Calculated properties

[r2SCAN meta-GGA] Ga-Zn-O in the amorphous phase (Ga:Zn at. ratio 5:1), Ga atom (bonded to 5 O; 3.86 Å from the defect) at an O vacancy (charge 0; the missing O was bonded to 2 Ga and 1 Zn; nearest metals Ga at 1.3 Å, Zn at 1.8 Å, Ga at 2.4 Å, Ga at 2.9 Å and Zn at 3.5 Å) (remark: such values missed their lab check; a learned potential made the glass): C_Q (e²qQ/h) of ⁷¹Ga = 9.9 MHz, quadrupole asymmetry parameter η = 0.60
[r2SCAN meta-GGA] In-Ga-O in the amorphous phase (In:Ga at. ratio 1:5), Ga atom (bonded to 4 O; 3.24 Å from the defect) at an O vacancy holding two H (charge +2; as one H on metal and a hydroxyl; the missing O was bonded to 3 Ga; nearest metals Ga at 1.8 Å, Ga at 2.1 Å, Ga at 2.1 Å, Ga at 3.1 Å and Ga at 3.6 Å) (remark: such values missed their lab check; a learned potential made the glass): C_Q (e²qQ/h) of ⁷¹Ga = -14.2 MHz, quadrupole asymmetry parameter η = 0.67
[r2SCAN meta-GGA] Ga-Zn-O in the amorphous phase (Ga:Zn at. ratio 2:1), Ga atom (bonded to 5 O; to 4 O without the defect; 3.62 Å from the defect) at an O vacancy (charge +2; the missing O was bonded to 2 Ga and 1 Zn; nearest metals Ga at 1.9 Å, Ga at 2.0 Å, Zn at 2.0 Å, Zn at 3.2 Å and Ga at 3.3 Å) (remark: such values missed their lab check; a learned potential made the glass; includes a lasting rearrangement of the glass): C_Q (e²qQ/h) of ⁷¹Ga = 12.8 MHz, quadrupole asymmetry parameter η = 0.81
[LAK on r²SCAN geometries] a-In–Ga–Zn–O with cation ratio In:Ga:Zn = 1:4:1, Ga atom (bonded to 4 O; to 5 O without the defect; 3.75 Å from the defect) at an O vacancy holding one H (charge -1; as H on metal; the missing O was bonded to 2 Ga and 1 Zn; nearest metals Ga at 1.3 Å, Ga at 1.7 Å, Zn at 2.1 Å, Ga at 3.0 Å and Ga at 3.5 Å) (remark: such values missed their lab check; a learned potential made the glass; metals trap two of the electrons, and in HSE06 such forms are almost never as stable as charge +1): C_Q (e²qQ/h) of ⁷¹Ga = 20.2 MHz